Calculated properties

## tetragonal PtNiCu2 (I-4m2, No. 119)
r2SCAN meta-GGA results
remark: doubtful
average Fermi velocity: 2.026 10⁵ m/s

## rhombohedral LaBiFe2O6 (R32, No. 155)
DFT (PBEsol) results
remark: doubtful
mean atomic volume: 11.2 A^3/atom

## orthorhombic ordered Ge0.7Si0.3 (Imm2, No. 44)
N12-SX results
theoretical E_g: 1.11 eV

## MoPAs (Cmc21), -0.75% biaxial strain in the (001) plane
DFT-LDA results
electronic DOS in a window of about ±0.2 eV centered on the Fermi energy: 0.166 states/eV per atom
E_strain: 1.961 meV atom⁻¹
direction-averaged in-plane stress σ_ip (positive for tension): -2.693 GPa

## trigonal InGaMo2O8 (P-3m1, No. 164)
SCAN results
heat of formation: -1.98 eV per atom

## rhombohedral In4NAs2P (R3m, No. 160)
DFT (PBEsol) results
remark: without LO-TO splitting
top zone-centre optical mode: 484 cm⁻¹

## hexagonal ZrSiC2 (P6_3mc, No. 186), under biaxial strain of -0.75% in the (0001) plane
HSE06 hybrid DFT results
unit cell dimension a: 3.277 Å
unit-cell parameter c: 11.25 Å
density: 4.549 g/cc
average nearest-neighbor distance: 1.966 Å
minimum first-shell coordination distance d_min of C: 1.892 Å
longest C–X distance (X = first-shell neighbor): 2.104 Å

## tetragonal WPtCu (P4/nmm, No. 129)
PET-OMat-S (machine-learned potential) results
second-order elastic constant C44: 80.61 GPa
Poisson's ratio from the Hill-averaged bulk and shear moduli: 0.325
longitudinal sound velocity v_l (polycrystalline): 4.419 km/s
polycrystalline transverse sound velocity: 2.250 km/s
elastic Debye temperature θ_D: 307.8 K

## trigonal ZrPt2S2Te4 (P3m1, No. 156)
r2SCAN+rVV10 results
lowest Γ-point phonon frequency excluding acoustic modes (imaginary reported as negative): 24.30 cm⁻¹

## BaPdF6 (Fm-3m)
DFT-LDA results
hole conductivity effective mass (directional harmonic mean): 7.309 m₀

## Mn2InGa (P4/mmm)
HISS results
mean atomic volume: 18.6 A^3/atom

## monoclinic Na2AcYS4 (P2/m, No. 10)
r2SCAN meta-GGA results
remark: doubtful
electron effective mass m*: 0.59 m₀

## monoclinic Sc2YN3 (P2_1/m, No. 11)
PET-OMAD-S (machine-learned potential) results
mean atomic volume: 12.2 A^3/atom

## epsilon-Mn4N, uniaxially strained by +1% along [001]
DFT (PBEsol) results
remark: doubtful
lowest Γ-point phonon frequency excluding acoustic modes (imaginary reported as negative): 102.9 cm⁻¹

## trigonal In2Al4N3As3 (P3m1, No. 156)
MACE-MPA-0 (machine-learned potential) results
remark: without LO-TO splitting
top zone-centre optical mode: 716 cm⁻¹

## tetragonal Ti5In (P4/mmm, No. 123)
DFT-LDA results
electronic DOS in a window of about ±0.2 eV centered on the Fermi energy: 1.331 states/eV per atom